Calculated properties

Formula, Symmetry, Case, Theory, C_Q(⁶⁹Ga) [MHz], ∫(ρ↑ − ρ↓) dV over the atom's Voronoi cell [electrons]
wurtzite GaN, P63mc, "N on Ga's site, charge -1, spin 1/2, about Cs symmetry, nucleus: Ga with 4 N at 1.91 to 1.98 Å, 3.0 Å from the atom with the most spin, mean of 2 alike", DD-PBE0 on HSE06 geometries, 15.2, 0.011